Simulation summary

With PBE0, we obtain for Ag substituting for Li (AgLi) in Li3NbO4 (I-43m, cubic) (sublattice concentration 1/12) a calculated largest energy gap near the Fermi level of 5.089 eV and a calculated gap between the highest occupied and lowest unoccupied levels of 5.089 eV.
Calculations on a neutral Si vacancy (VSi) (next to 2 Mo, 5 Si and 3 Ta) in TaNb2Mo2Si10 (Fmmm, orthorhombic) (45-atom cell, μi = μi(pure element)) with r2SCAN yield a defect formation enthalpy ΔHf of 3.10 eV.
With LDA, we obtain for Y2Cu2Ga (010) (C2/c, monoclinic) (5.4 Å thick) (remark: doubtful: it includes the strain energy of another functional's geometry) an E_surf of 1.66 J m-2.
With HSE06, we obtain for Au3CuIn2Sn6 (10-10) (P-3m1, trigonal) (3.8 Å thick) a work function φ of 4.29 eV.
Calculations on a neutral Al vacancy (next to 11 Al, 1 Cu, 1 Ir and 2 Pt) in IrPt2CuAl8 (C222) (36-atom cell, from the pure elements) with HSE06 (remark: doubtful: it includes the strain energy of another functional's geometry) yield a defect formation enthalpy ΔHf of 1.52 eV.
With PBEsol, we obtain for La2NiTiO6 (R-3, rhombohedral) (remark: not the ground state) a volume per atom of 11.7 A^3/atom.
With HSE06, we obtain for Ni7Cu2 (P-62m) a net spin moment of 0.64 μ_B/atom.
With r2SCAN, we obtain for B4P3As (I-42m) a volume per atom of 12.1 A^3/atom.
Calculations on Ti3CuGa3 (C2/m, monoclinic) with PET-OMat-S (machine-learned potential) yield a modulus of rigidity (Hill average) of 55.59 GPa, a polycrystalline Young's modulus (Hill) of 143.9 GPa, a Poisson's ratio (Hill) of 0.294, an aggregate compressional wave velocity VP of 5.493 km s⁻¹, a speed of sound (shear waves, polycrystal) of 2.967 km s⁻¹ and a Debye temperature derived from elastic moduli of 394.3 K.
With r2SCAN, we obtain for Fe substituting for Ni (site 2 of 2) in Sc4CoNi3 (P4/mmm) (1 in 12) a density of states N(E) averaged over approximately EF ± 0.4 eV of 0.569 states/eV per atom, a spin polarization P close to the Fermi level of 2.76 % and a largest single-site spin moment (m_max) of 1.388 μB.
With PBEsol, we obtain for MgCu2 (P63/mmc, hexagonal) a density of states N(E) averaged over approximately EF ± 0.4 eV of 0.373 states/eV per atom.
Calculations on the (10-10) surface of Sr2Cu3Al6 (P-62m) (6.7 Å film) with r2SCAN+D3(BJ)-ATM yield a calculated band gap Eg of 0.00 eV.
With MS1, we obtain for a free-standing 2D crystal of Bi4Sb2SeTe8 an electron affinity (EA) of 4.48 eV.
With PET-OMat-S (machine-learned potential), we obtain for MnPt2Sn4 (R-3m, rhombohedral) a bulk elastic modulus of 79 GPa.
With optB86b-vdW+U, we obtain for the neutral Li interstitial (Li_i) in Mg6NiO8 (Fm-3m, cubic) (cell size N_atoms = 60) a total spin magnetic moment of the cell of 1 μB and a largest single-site spin moment (m_max) of 1.015 μB.
With HSE06, we obtain for a neutral Sc-on-Y antisite (site 1 of 2) in Y2ScAlN4 (I-4) (40-atom cell, from the pure elements) (remark: doubtful: it includes the strain energy of another functional's geometry) a defect formation enthalpy ΔHf of -0.34 eV.